DFT results

a C vacancy near the interface of SiO2 on the polar faces of 4H-SiC (model 3), 0.7 Å into the 4H-SiC from interface 2, the C face, (000-1), of 4H-SiC against SiO2, at a site bonded to 4 Si by HSE06 hybrid DFT (remark: one site in one model; one charge is only metastable; the defect moves or rebonds away from this site; includes a wider rearrangement of the stack; this method missed its lab check; includes rebonding) => optical transition level for charge -1 → 0 above E_V of 4H-SiC 1.91 eV, relaxation energy after the vertical transition from charge -1 to 0 3.42 eV, total mass-weighted displacement, 0/-1 18.6 amu^½ Å